| Crystal | Space group | Case | Method | Remark | Energy of substitution [eV] |
|---|---|---|---|---|---|
| Rb2NbCl6 | Fm-3m | Ta substituting for Nb, 1 in 4 | OFR2 | doubtful: it includes the strain energy of another functional's geometry | -0.01 |
| MgCe$_{2}$Si$_{2}$ | P4/mbm, tetragonal | Li at the Mg position (LiMg), 1/6 substitution | GGA-PBEsol | - | 0.32 |
| SrMgSc$_{2}$Au$_{4}$ | R$\bar{3}$m, rhombohedral | Ti at the Sc position (TiSc), 1/8 substitution | r2SCAN+SOC | doubtful: it includes the strain energy of another functional's geometry | 1.06 |
| Mg$_{2}$ZnBN$_{3}$ | P6$_{3}$/mmc, hexagonal | Li at the Zn position (LiZn), 1/6 substitution | optB88-vdW | doubtful: it includes the strain energy of another functional's geometry | 0.44 |
| Ca2MgPd3As4 | P-4m2 | Au substituting for Pd (4-fold site), 1 in 12 | PET-OMat-S (machine-learned potential) | - | 0.48 |
| Sr2SnO4 | Cmce | Rh substituting for Sn, 1 in 4 | r2SCAN+rVV10 | - | 3.31 |
| Au$_{3}$Sn$_{2}$Sb$_{2}$ | C2/m, monoclinic | Pd at the Au position (PdAu) (7-fold site), 1/12 substitution | r2SCAN+SOC | doubtful: it includes the strain energy of another functional's geometry | -0.65 |
| tetragonal perovskite barium titanate | - | Lu at the Ba position (LuBa), 1/8 substitution | HSE | doubtful: it includes the strain energy of another functional's geometry | 0.37 |
| Ru$_{2}$CoAl$_{3}$ | Fmmm, orthorhombic | Pt at the Al position (PtAl) (next to 2 Co and 6 Ru), 1/12 substitution | SCAN+rVV10 | doubtful: it includes the strain energy of another functional's geometry | 1.85 |
| NbSn$_{3}$S$_{8}$ | P3m1, trigonal | Br at the S position (BrS) (site 3 of 8), 1/24 substitution | rVV10 | doubtful: the cells may differ in a second way, such as a distortion that only some of them made, so their differences needn't come from the stated change | -0.09 |
| ZrIrSn | P$\bar{6}$2c, hexagonal | Cd at the Sn position (CdSn), 1/12 substitution | r2SCAN+SOC | doubtful: it includes the strain energy of another functional's geometry | 0.93 |
| Ca6YSe8 | I4/mmm | Cd substituting for Ca, 1 in 12 | rev-vdW-DF2 | - | 3.44 |
| Ir$_{2}$CoGa$_{4}$ | R$\bar{3}$m, rhombohedral | Rh at the Ir position (RhIr), 1/8 substitution | r2SCAN+SOC | - | -0.34 |
| Ba$_{2}$Mg$_{4}$Sn$_{3}$Sb | P$\bar{4}$m2, tetragonal | Ge at the Sb position (GeSb), 1/4 substitution | GGA-PBEsol | - | 0.47 |
| Ag$_{2}$VAsO$_{6}$ | P$\bar{1}$, triclinic | Ti at the As position ($\mathrm{Ti_{As}}$), 1/4 substitution | GAM | doubtful: it includes the strain energy of another functional's geometry | -2.43 |
| IGZO | R3m, rhombohedral | Si at the O position (SiO) (next to 3 Ga), 1/28 substitution | HSE | - | 6.69 |
| KAg$_{2}$AlF$_{6}$ | R$\bar{3}$, rhombohedral | Ca at the K position (CaK), 1/4 substitution | BEEF-vdW | doubtful: it includes the strain energy of another functional's geometry | -1.53 |
| scheelite-type zirconium germanate | - | Fe at the Ge position (FeGe), 1/8 substitution | GGA-PBEsol | - | 2.38 |
| Hf$_{2}$Ti$_{3}$N$_{4}$ | P$\bar{3}$m1, trigonal | C at the N position (CN) (site 2 of 2), 1/16 substitution | SevenNet-0 (machine-learned potential) | - | 1.42 |
| Ag7Al | P4/mmm | Ge substituting for Al, 1 in 4 | HSE | doubtful | 0.67 |
| InAl$_{5}$N$_{3}$P$_{3}$ | P3m1, trigonal | Ge at the P position (GeP) (next to 3 Al and 1 In), 1/12 substitution | r²SCAN | doubtful | 1.94 |
| kesterite CZTSe | - | Lu at the Sn position (LuSn), 1/4 substitution | HSE | - | -2.16 |
| Cu$_{3}$SbSe$_{4}$ | I$\bar{4}$2m, tetragonal | Ag at the Cu position (AgCu) (site 1 of 2), 1/12 substitution | PET-OMat-S (machine-learned potential) | - | 0.22 |
| Cd2Zn2Se3Te | C2 | I substituting for Te, 1 in 4 | PET-OMat-S (machine-learned potential) | - | 0.31 |